Simulation summary

| Crystal | Symmetry | Case | Theory | Remark | Conduction-band effective mass [m_e] |
|---|---|---|---|---|---|
| tetragonal PbZrO2Se | P4mm, #99 | (100)-plane biaxial strain: -1% | GGA-PBE | doubtful | 0.66 |
| orthorhombic WMo3S8 | Imm2, #44 | (010)-plane biaxial strain: +1% | GFN1-xTB (tight binding) | doubtful: it relaxed to a cell whose proportions differ from the given one's by over 8% | 0.80 |
| monoclinic GeSi2N4 | Cc, #9 | - | GFN1-xTB (tight binding) | - | 0.70 |
| orthorhombic InGaAl2Sb4 | Pmm2, #25 | under 3 GPa | r2SCAN+D4 | - | 0.15 |
| Sn3PtSe8 | C2/m | +0.5% biaxial strain in the (001) plane | rev-vdW-DF2 | - | 0.35 |
| perovskite lanthanum lutetium oxide | - | keeping the LaInO3 lattice | GGA-PBE | - | 2.18 |
| monoclinic Cd4SSe2Te | Cm, #8 | - | r²SCAN | - | 0.10 |
| rhombohedral InAlO3 | R3c, #161 | - | LDA | - | 0.29 |
| monoclinic BiMnS3 | C2/m, #12 | - | LDA | doubtful: the gap is so narrow that the bands may be inverted | 0.51 |
| monoclinic Li5SbO5 | C2/m, #12 | - | GGA-PBE | - | 0.55 |
| Mo2Se3Te | P3m1 | -1.2% biaxial strain in the (0001) plane | PBE+D3(BJ) | - | 0.48 |
| SnSe (tin selenide) | - | free-standing 2D crystal | GGA-PBE | doubtful | 0.13 |
| tetragonal Ba2SrHf3O9 | P4/mmm, #123 | - | GGA-PBE | - | 0.48 |
| spinel cadmium thioaluminate | - | - | GGA-PBEsol | doubtful: the result may have an error that comes from the set-up or the analysis | 0.34 |
| monoclinic HfWO5 | Cm, #8 | - | GGA-PBEsol | doubtful | 0.67 |
| MgZn5O6 | Cm | +0.8% biaxial strain in the (001) plane | vdW-DF-cx | - | 0.19 |